tetragonal AlO4Ta [I41md] was studied in evGW0@r2SCAN, where its calculated energy band gap equals 4.9 eV.